Simulation summary

We ran hybrid DFT (HSE06) on an ordinary Si-Si bond with 2 additional fluorine atoms close to the interface between SiO₂ and Si₀.₇₅Ge₀.₂₅(001) coherently strained to Si (located in Si₀.₇₅Ge₀.₂₅, interface 1 at a distance of 1.5 Å) (remark: one site in one model; a metastable level; includes a wider rearrangement of the stack; this method missed its lab check) and found that its (+2/+1) charge transition level above the VBM of Si₀.₇₅Ge₀.₂₅ is 0.00 eV.